Simulation summary

| Crystal | Symmetry | Case | measured | Method | Theoretical band gap [eV] |
|---|---|---|---|---|---|
| Mg2CdZnO4 | R3m, rhombohedral | - | - | PBEsol | 1.46 |
| Sc2RuCd2 | I4/mmm, tetragonal | - | - | PBEsol | 0.00 |
| rutile-type RuO2 | - | - | band gap = 0 eV (rutile, metallic, no gap) | MS1 | 0.00 |
| GaAl2Sb3 | Immm | - | - | WC | 0.00 |
| La2IrGaSb | P4/mmm, tetragonal | at the lattice parameters of La2CoGaSb | - | HISS | 0.00 |
| SrCuAgSnSSe3 | P1, triclinic | - | - | HSE06 | 1.17 |
| LiAg3TiSe4 | P-43m, cubic | - | - | HSE06 | 2.19 |
| Li2AgBiBr6 | R3 | on the lattice of Li2AgBiCl6 | - | DD-RSH-CAM+SOC | 3.58 |
| MgZn2SSe2 | I-4m2, tetragonal | - | - | HSE06 | 2.98 |
| SrMgO2 | P4/nmm, tetragonal | - | - | B3PW91 | 5.08 |
| NiSiO3 | R-3, rhombohedral | at the lattice parameters of NiGeO3 | - | HSE06 | 4.78 |
| CaPbSe2 | P4/mmm, tetragonal | - | - | HSEsol | 1.01 |
| Ca2Y2AgAuTe6 | Amm2, orthorhombic | - | - | DD-r2SCANH | 1.51 |
| LaAgAl6 | P4/mmm, tetragonal | at the lattice parameters of SrAgAl6 | - | HSE06 | 0.00 |
| L12 TiIr3 | Pm-3m | +1% biaxial strain in the (111) plane | - | PBEsol | 0.00 |
| CuAlTe2 | I-42d, tetragonal | - | band gap = 2.06 eV (chalcopyrite, 300 K) | HSE06 | 2.19 |
| SnSb4Se7 | P-3m1, trigonal | - | - | TASK | 0.52 |
| Hf2TaAl | P4/mmm, tetragonal | - | - | HISS | 0.00 |
| Ga2AlPTe3 | Cm, monoclinic | - | - | HSE06 | 0.82 |
| BaAl2SiSe6 | P1 | - | - | r2SCANh | 3.45 |
| SiO2 | P2_1, monoclinic | - | SiO2 (phase not stated): band gap = 9.0 eV (300 K) | SCAN+rVV10 | 6.23 |
| Zn5SeS3Te | Cm | - | - | DD-r2SCANH | 2.55 |
| TiBC | P6_3/mmc, hexagonal | at the lattice parameters of ScBC | - | HSE06 | 0.00 |
| ordered MgSe0.5Te0.5 | I-42d, tetragonal | +2.4% equibiaxial strain in (001) | - | HSE06 | 3.06 |
| MgSnPbAs2 | Cm | - | - | HSE06 | 0.00 |
| Ta2CoAl3 | R-3m, rhombohedral | +1% strain applied along the [11-20] axis | - | HSE06 | 0.00 |
| Si2SO3 | C2 | - | - | HSE06 | 6.18 |
| CaTl2I4 | C2/m, monoclinic | -1.2% strain applied along the [010] axis | - | HISS | 3.34 |
| InAlPAs | Cm | - | - | PBEsol | 1.04 |
| HfInSe | P4/nmm, tetragonal | - | - | vdW-DF3-opt2 | 0.00 |
| BaYIn2 | P4/mmm, tetragonal | - | - | HSE06 | 0.00 |
| In4GaPAs4 | Imm2, orthorhombic | -2.4% axial strain along [010] at fixed cross-section | - | PBEsol | 0.00 |